Simulation summary

At the DFT (r2SCAN) level, interstitial O in NbC (Fm-3m) (most stable site, O takes a site of C and pushes that atom out, O next to 6 Nb and 1 C, host C displaced off the lattice sites) shows a shortest O-Nb distance of 2.23 Å, a shortest O-C distance of 2.54 Å and a distance of O from the nearest ideal C site (a vacated one) of 0.29 Å.